compound, symmetry, case, functional, frequency at 50% cumulative lattice thermal conductivity for 100 nm grains [1/cm], frequency at 90% cumulative lattice thermal conductivity for 100 nm grains [1/cm]
cubic K3AsSe3, P2_13, 300 K, r²SCAN+rVV10, 23, 98
monoclinic Zn3TeS2, Cc, 600 K, r²SCAN, 49, 110
monoclinic ZnTiB2O6, P2_1/c, 600 K, r²SCAN, 123, 527
tetragonal LiKSe, P4/nmm, 300 K, r²SCAN, 76, 126
tetragonal Ca2YW2O12As, I4_1/a, 300 K, r²SCAN, 66, 276
tetragonal Sc2Ba3O5Te, P4/mmm, 300 K, r²SCAN, 88, 325
WMoSe2S2, P-3m1, at 600 K, r²SCAN+rVV10, 102, 142
BeAl2SiN4, I-42m, at 300 K, r²SCAN, 240, 418
monoclinic WScN3, P2_1/m, 300 K, r²SCAN, 97, 247
Sr2ZnP2, Cmc21, at 300 K, r²SCAN+rVV10, 67, 162
monoclinic perovskite ScBiO3, -, 300 K, r²SCAN, 67, 283
triclinic SrMgCrP2O8, P-1, 600 K, r²SCAN+U, 63, 380